First-principles data

Formula  Case  Theory  Remark  Result
entrance-channel complex of the gas-phase MoO₂Cl₂ + NH₃ → Mo(NH₂O)(OH)Cl₂ addition  spin multiplicity 1  ωB97M-V//ωB97X-D3(BJ)  not checked against measurements  relative enthalpy at 298 K (vs. separated reactants) -68.1 kJ mol⁻¹
gaseous Fe(CO)2  name: dicarbonyliron  PBE0-D3(BJ)//ωB97X-D3(BJ)  not checked against measurements; the double hybrid and the other functionals disagree  vertical electron affinity 0.89 eV
interstitial N in the Rh(111) subsurface  nitrogen overlayer of 5.3 atoms/nm² (3 per cell), most loosely bound atom at its most stable interstitial site within a depth of 2.15 Å, others left adsorbed  r2SCAN+rVV10 on rescaled rev-vdW-DF2 geometries  the same calculation in rev-vdW-DF2 missed its lab check on pure metals; the slab may have a lower magnetic state  E − E(N on surface) 1.32 eV
Y/V co-substituted rutile TiO₂ (1 Y and 1 V per 8 f.u., each replacing one Ti)  single-domain Cm phase, lowest-energy configuration sampled, clamped at its stress-free lattice, 0 K, parent rutile axes ordered a ≤ b  LDA  the same calculation in r2SCAN+rVV10 missed its lab check; functionals give different forms of the rutile cell; the cell is polar, so this may be a frozen ferroelectric's response; undoped rutile TiO2 comes out much too soft  lowest principal static k-value 25.1; middle eigenvalue of the static dielectric tensor 90.9; static dielectric constant κ along the highest-permittivity principal axis 97.8
the aqueous oxidation of the Ge-Si bond of Ge(SiH3)(OH)2-SiH3 (a cluster model of SiGe) by HO2⁻  2 further explicit waters, etchant at 1 mol/L, multistep oxidation  ωB97M-V/C-PCM//B3LYP-D4  this method missed its lab check  ΔG of the reactant complex vs. separated reactants (25 °C) 14.6 kJ mol⁻¹; G(TS1) − G(separated reactants) for Ge–O formation at 25 °C 17.5 kJ mol⁻¹; free energy of intermediate 1 (adduct) at 25 °C with respect to the separated reactants 5.1 kJ mol⁻¹; Gibbs energy of the second transition state relative to the separated reactants (Si-O forms and Ge-O breaks, 25 °C) 23.2 kJ/mol; Gibbs energy of the second intermediate relative to the separated reactants (with the bond whole, 25 °C) -12.3 kJ/mol; Gibbs free energy change from the isolated reactants to transition state 3 (germanium–silicon bond scission) at 25 °C 6.8 kJ mol⁻¹
the aqueous equilibrium [Mn(NH3)3(H2O)3]²⁺ ⇌ [Mn(NH3)3(OH)(H2O)]⁺ + H2O + H⁺  -  LC-ωPBE-D3(BJ)/SMD//B3LYP-D4 with no outer waters and a literature proton hydration energy  the same calculation in ωB97M-V/SMD missed its lab check; the method's mean absolute error on like measurements is 4.1 log units  pK_a at 25 °C 12.2
a-InGaO (In:Ga = 1:1)  O atom (neighbours Ga at 1.88 Å (which has 3 O), In at 2.12 Å (6 O), In at 2.17 Å (6 O); 3.1 Å from the defect) at an O vacancy (charge 0; the missing O was bonded to 1 In and 2 Ga; nearest metals Ga at 1.5 Å, Ga at 1.6 Å, In at 2.3 Å, In at 3.5 Å and Ga at 3.6 Å)  r2SCAN with half a core hole  such values missed their lab check; a learned potential made the glass; includes a lasting rearrangement of the glass  O K-edge onset energy relative to that of the same atom in the defect-free cell -0.35 eV; O K-edge NEXAFS centroid shift referenced to the same atom without the defect -0.05 eV
V_Hf on the Hf/Si-terminated (211) surface of CuAl₂-type Hf₂Si  unreconstructed surface, lowest-energy termination  PBEsol  the same calculation in r2SCAN missed its lab check on pure metals' adatoms; its lowest form is Si vacancy plus Si on Hf's site; a lower path may exist; this ideal face wouldn't be stable in equilibrium  hopping barrier across [1̄11] 3.10 eV; sum of formation and migration energies for diffusion across [1̄11], stoichiometric composition at 300 °C 3.62 eV; migration barrier across [1̄11] relative to the lowest metastable state on the path 2.71 eV
Cr–Bi pair (neutral atoms, isolated)  lowest-energy state found, classical scattering from the repulsive branch, as a function of c.m. collision energy  scalar-relativistic CCSD(T)  not checked against measurements; less sure, as one determinant describes the pair poorly  elastic momentum-transfer cross section Qm at 100 eV 5.02 Å²; elastic momentum-transfer cross section Qm at 300 eV 3.10 Å²; elastic momentum-transfer cross section Qm at 1000 eV 1.67 Å²; elastic momentum-transfer cross section Qm at 3000 eV 0.903 Å²
the aqueous cleavage of the Si-O bond of Si(NH2)3-OSiH3 (a cluster model of silicon oxynitride) by H3PO4  3 further explicit waters, etchant at 1 mol/L, associative path  LC-ωPBE-D3(BJ)/SMD//B3LYP-D4  this method missed its lab check; the change with temperature is unreliable; probably overstates the barrier, as another protonated group would leave first  log10 of the Eyring rate constant per bond (s⁻¹) at 80 °C and 1 M etchant -5.6; log10 of the Eyring rate constant per bond (s⁻¹) at 160 °C and 1 M etchant -2.2
monoclinic gallium oxide  F–N defect pair (F_O–N_O), charge +1, spin 1/2, on the O site with 3 Ga at a mean 1.91 Å and the O site with 3 Ga at a mean 1.87 Å, about C1 symmetry, nucleus: F with 2 Ga at 1.92 to 2.17 Å, part of the defect, 2.89 Å from the atom with the most spin  r2SCAN on HSE06 geometries  -  spin-up minus spin-down electron count in the atom's Voronoi cell 0.002 electrons
a-SiN:H with 20 at.% H (Si₄₄N₆₂H₂₆ model)  reaction Si-H + HBr → Si-Br + H2 of one molecule with one Si-H bond, for a single 1.48 Å bond chosen for its low-energy transition state, bond lengths at the attacked atom Si–H 1.48 Å and Si–N 1.74, 1.75 and 1.78 Å, departing H bound to 1 Si  PBE0-D3(BJ) on r2SCAN+rVV10 geometries  the same calculation in r2SCAN+rVV10 missed its lab check on reaction energies; the glass is a bond-switching model  ΔEr (free gas + empty glass → reacted glass + free gaseous byproduct, < 0 if favorable) -0.92 eV